Simulation summary

GaInCu2Se2S2 (No. 42), under uniaxial strain of -2.25% in the [010] direction by r2SCAN (remark: without LO-TO splitting) => highest optical phonon frequency at Γ 330 cm-1
ZrTaAu8 (Cmmm) by r2SCAN (remark: without LO-TO splitting) => highest optical phonon frequency at Γ 212 cm-1